First-principles data

1. ReMoO$_{6}$ (space group P2$_{1}$/m, monoclinic): rVV10 mean Re-site bond distance (CN = 5) 1.889 Å